First-principles data

compound & system & theory & remark & solute segregation energy to the energetically preferred site from a substitutional site in bulk MoSi2 (negative if bound) [eV] \\
\hline
S substituting for Mo at the (114)[1-10] symmetric tilt grain boundary in C11b MoSi2 & one solute atom per 0.81 nm² & RPBE & not checked against measurements; the solute relaxes over 1 Å off that site & -2.06 \\